| Compound | Symmetry | Case | Method | Remark | Result |
|---|---|---|---|---|---|
| CaLa2CoBi intermetallic | No. 123 | neutral vacant La site, 30-atom supercell, referenced to the pure elements | MACE-MPA-0 (machine-learned potential) | - | energy of formation 1.45 eV |
| Zr5Ru intermetallic | No. 12 | - | WC | - | mean density of states in a window of roughly ±0.4 eV centred on EF 1.186 states/eV per atom |
| In3GaSe4 | P-1 | Cd substituting for In (site 3 of 3), 1 in 12 | vdW-DF-C09 | - | calculated ε(lowest unoccupied) − ε(highest occupied) 0.000 eV |
| fergusonite GdTaO4 | No. 15 | - | r2SCAN | - | largest on-site spin moment 6.752 Bohr magnetons |
| Cs2NaNbOF5 | No. 107 | neutral Na interstitial, 30-atom host supercell | PBEsol | doubtful: the average over energy may be far from the value at the Fermi level itself, and can even change the other way | mean density of states in a window of roughly ±0.4 eV centred on EF 0.274 states/eV per atom |
| WC-type TaN | - | vanadium replacing Ta, 1 in every 18 substituted | PET-MAD-S 1.6 (machine-learned potential) | - | substitution energy E_sub -0.17 eV |
| RuCoPbO6 | P312 | - | PBEsol | - | min. optical phonon freq. at Γ (imag. as negative) 69.77 cm⁻¹ |
| Sc4AsSe3 | No. 65 | - | PBEsol | - | mean density of states in a window of roughly ±0.4 eV centred on EF 0.506 states/eV per atom |
| BeP2 (beryllium phosphide) | No. 15 | Al replacing Be (site 1 of 2), 1 in every 8 substituted | PBEsol | doubtful | substitution energy E_sub 0.73 eV |
| YSc4AlN6 (yttrium scandium aluminum nitride) | No. 6 | neutral vacant N site (next to 6 Sc), 24-atom supercell, referenced to the pure elements | AM05 | doubtful: it includes the strain energy of another functional's geometry | energy of formation 4.05 eV |
| Nb3W intermetallic | No. 166 | neutral vacant Nb site, 32-atom cell, Nb-rich growth conditions | r2SCAN+SOC | doubtful: it includes the strain energy of another functional's geometry | energy of formation 3.08 eV |
| YScCu intermetallic | No. 107 | - | PET-OMat-S (machine-learned potential) | - | E_form -0.13 eV/atom |
| Ba2Pd4SbBi3 | No. 21 | Pt replacing Pd (site 2 of 3), 1 in every 12 substituted | PBEsol | - | a-axis lattice constant 6.843 Å; unit-cell parameter b 6.857 Å; c 10.75 Å; average nearest-neighbor distance at the 4-coordinate dopant site 2.761 Å; change in average atomic volume 0.104 % |
| TiV3C2P2 | No. 156 | (11-20) surface, 7.6 Å thick | r2SCAN | - | γ_surf 2.60 J m-2 |
| MgGeSn2O6 | No. 146 | In replacing Sn (site 1 of 2), 1 in every 8 substituted | HSE06 | doubtful: it includes the strain energy of another functional's geometry | substitution energy E_sub 0.76 eV |
| Bi2S2Se | - | two-dimensional structure | PBEsol+D3(BJ) | - | calculated largest energy gap near the Fermi level 0.998 eV; calculated ε(lowest unoccupied) − ε(highest occupied) 0.998 eV |